Computed values

Formula	System	Method	Remark	Result
V_O in amorphous In-Ga-Zn-O (In:Ga:Zn = 5:1:3 at. ratio)	S1 (168-atom structural model)	HISS	a learned potential made the glass; not checked against measurements; a lower path may be missing	effective long-range hopping barrier with the deepest site as energy zero, charge +2 1.38 eV
gas-phase reaction CH2CCO → CH2C + CO	-	a collision-limit estimate on PBE0-D3(BJ) with Lindemann falloff	not checked against measurements	decadic logarithm of the maximum rate coefficient in s⁻¹ at 300 °C in 100 Pa of N$_2$ -6.6
amorphous HfO$_2$ film surface with an areal OH density of 6.7/nm²	reaction [C4H10O3P]* + Ru(tmm)(CO)3 → [C4H10O3P]Ru(tmm)(CO)2* + CO (Ru(tmm)(CO)3 = tricarbonyl(trimethylenemethane)ruthenium) at a full inhibitor layer of butylphosphonic acid (bound by BuPO3H2 + OH* → PC4H10O3* + H2O; 3.3 per nm²), less one molecule per cell,, 1.19 nm² periodic slab, gas held at 10 Pa	transition-state theory on HSE06-D3(BJ)//r2SCAN+rVV10	not checked against measurements; an unconfirmed saddle; one patch of a glass that a learned potential made; with estimated vibrations	Arrhenius activation energy at 250 °C, relative to the adsorbed state 1.92 eV; log10 of the rate constant from the adsorbed state in s⁻¹ at 250 °C -5.3; lg(k$_{rev}$/s⁻¹), T = 250 °C 9.0; log10 γ (γ = reaction probability per collision) at 250 °C -14.6
an isolated pair of neutral Al and Tl atoms	lowest electronic state found, relative to the separate atoms	scalar-relativistic ωB97M-V	not checked against measurements; lacks spin-orbit coupling, which matters here	interatomic potential energy U(r) at r = 1.6 Å 10.88 eV; interatomic potential energy U(r) at r = 1.8 Å 4.380 eV; interatomic potential energy U(r) at r = 2 Å 1.247 eV; interatomic potential energy U(r) at r = 2.2 Å -0.214 eV; interatomic potential energy U(r) at r = 2.4 Å -0.823 eV
isolated neutral Se–Bi atom pair	lowest potential curve found, separated-atom asymptote set to zero	scalar-relativistic r2SCAN	not checked against measurements	interatomic potential energy U(r) at r = 0.8 Å 645.6 eV; interatomic potential energy U(r) at r = 0.9 Å 398.1 eV; interatomic potential energy U(r) at r = 1 Å 249.6 eV
cubic zinc-blende AlN with 25% of the cations substituted by Gd	zero external stress, random alloy modelled by one Al$_{36}$Gd$_{12}$N$_{48}$ SQS	r2SCAN+rVV10	-	average volume per cation 24.26 Å^3
V_O defect in the TiN(001)–a-ZrO$_2$–TiN(001) sandwich	7.9 angstrom from the electrode's outer atomic plane at interface no. 1, inside non-crystalline ZrO$_2$, bonding partners 4 Zr, 8.6×10¹³ per square centimetre	LAK	one site in one model; only metastable here; includes a wider rearrangement of the stack; a lone defect's would differ; not checked against measurements	defect formation energy for electrons exchanged with the electrode Fermi level, with respect to O$_2$ molecules 5.84 eV; ΔE(O at this site → O interstitial inside the metal electrode), negative if downhill 7.80 eV; reaction energy for O scavenging from this site by an existing N vacancy in the electrode (negative = exothermic) 1.35 eV
N on Se's site in free-standing monolayer 1T-PtSe2	-	hybrid DFT (HSE06)	such sites, shapes and spins missed their lab check	N_↑ − N_↓ (q = -1) 0.0 Bohr magnetons; distance from N to the nearest Pt atom, charge state q = -1 2.14 Å; Bader charge of N for the defect in charge state -1 -0.75 e
bare TiO$_2$ anatase (101)	etch step *TiF + HF(g) → *TiF-F + H (on 1 O) (HF splitting its H-F bond; once the site has reacted with 1 HF), 1.16 nm² slab cell	transition-state theory on RPBE//r2SCAN+rVV10	not checked against measurements	log10 of the gas-surface reaction rate per open site in s⁻¹ at 1 Torr and 250 °C, gas phase as the initial state -1.6; log10 of the gas-surface reaction rate per open site in s⁻¹ at 1 Torr and 600 °C, gas phase as the initial state 0.0; log10 of the first-order rate constant in s⁻¹ for reaction of the adsorbed reactant at 25 °C 2.9; log10 of the first-order rate constant in s⁻¹ for reaction of the adsorbed reactant at 250 °C 7.3
single Co adatom on the Mo(110) surface whose outermost layer is one-quarter Ni	-	r2SCAN+rVV10	the added element's arrangement is assumed	shortest adatom–Mo bond length at the saddle point of the hop with the lowest activation energy 2.35 Å; transition-state height above the clean surface's topmost atom, for the lowest-barrier hop 1.88 Å; Bader charge at the saddle point of the lowest-barrier hop -0.19 e; abs(μ$_{spin}$) on the adatom (Hirshfeld, easiest-hop saddle) 1.92 Bohr magnetons
TS for the homogeneous vapor-phase exchange of ligands that converts CuCl and AlH(CH$_3$)$_2$ into CuH and Al(CH$_3$)$_2$Cl	step 1 of 2 on the singlet surface	ωB97X-D3(BJ)	-	Mayer bond order of the additional Cu–H bond between the two reactants 0.12; total Hirshfeld charge of the reactant 1 fragment 0.20 e
clean (110) surface of NiAl	reaction HfCl4 → HfCl3* + Cl* at a full inhibitor layer of aniline (bound by aniline → C6H6N* + ½ H2; 4.3 per nm²), less one molecule per cell,, in-plane cell area 0.92 nm²	rev-vdW-DF2//r2SCAN+rVV10	not checked against measurements	reaction energy to the adsorbed products, relative to the separated reactants -0.41 eV